Simulation summary

HISS run on (1 1 0)-oriented PtSnGe surface in F4̄3m, #216, 4.4 Å film (remark: doubtful: it includes the strain energy of another functional's geometry) finished: E_surf = 0.84 J m⁻²
r²SCAN run on AuPt₉Nb₂ in P4/mmm, #123, Pt_Nb×, 24-atom cell, from the pure elements finished: energy of formation = 3.36 eV
HSEsol run on (0 1 0)-oriented Mo₃Hf₂Si₄ surface in P2₁/c, #14, 13.4 Å film (remark: doubtful: it includes the strain energy of another functional's geometry) finished: E_surf = 2.58 J m⁻²
rMS-RPBEl run on Sn₇Ru₂La₃ in P2/m, #10, Pb_Sn (site 3 of 4), 1 in 14 finished: density of states within about 0.4 eV of the Fermi energy = 0.619 states/eV per atom
PET-MAD-S 1.6 (machine-learned potential) run on W₂C₃ in Imm2, #44 finished: max. Γ phonon freq. (computed cell) = 769.0 1/cm
HSE run on Bi₄GaCa₂ in I4/mmm, #139, Bi_Ca×, 28-atom cell finished: density of states within about 0.4 eV of the Fermi energy = 0.362 states/eV per atom
SevenNet-0+D3(BJ) (machine-learned potential) run on In2GaN3 in R3, neutral In vacancy (site 1 of 2), 24-atom cell, from the pure elements finished: energy of formation = 6.08 eV
GGA-PBEsol run on Zn₂HgS₂Se in R3m, #160 (remark: doubtful: the gap is so narrow that the bands may be crossed or inverted) finished: calculated energy gap = 0.05 eV
r²SCAN run on Zn₄PdPt in C2/m, #12 finished: mean atomic volume = 14.0 Å3/atom
GGA-PBEsol run on Au6Zn8Sn in R-3, Ga substituting for Zn (6-fold site), 1 in 16 (remark: doubtful) finished: density of states within about 0.4 eV of the Fermi energy = 0.244 states/eV per atom
PET-OMat-S (machine-learned potential) run on Ga4Al2BP7 in R3m, neutral Ga vacancy (site 3 of 4), 56-atom cell, from the pure elements finished: energy of formation = 3.89 eV
r2SCAN+rVV10 run on ordered W₀.₇₅Mo₀.₂₅STe in Cm, #8, isolated sheet, 2 layers finished: valence band maximum below the vacuum level = 5.20 eV
HSE run on Mg3Sc2SiO8 in Cm, Cu substituting for Mg (site 1 of 3), 1 in 6 finished: calculated widest gap in the density of states around EF = 3.579 eV, calculated energy gap between occupied and unoccupied states = 3.579 eV, total magnetic moment per cell = 1 Bohr magnetons, max. atomic spin moment ms = 0.767 Bohr magnetons
r²SCAN run on MoTiSiC₃ in P3m1, #156 finished: density of states within about 0.4 eV of the Fermi energy = 0.229 states/eV per atom
r²SCAN run on ordered GaP₀.₂As₀.₆Sb₀.₂ in Imm2, #44 finished: electron effective mass m* = 0.06 mₑ
EAM (force field) run on CuMo₃ in Pm3̄n, #223 finished: bulk modulus B0 = 198 GPa